First-principles data

According to GGA-PBEsol, wurtzite-type AlN with magnesium substituted on 16.7% and hafnium on 16.7% of the cation sites ((0001) film at -2% biaxial strain, one quasi-random Al32Mg8Hf8N48 cell, single domain) (remark: the same calculation in r2SCAN+rVV10 missed its lab check) has an effective thin-film piezoelectric coefficient d<sub>33</sub>,f (substrate-clamped, along the surface normal) of 6.89 pm/V.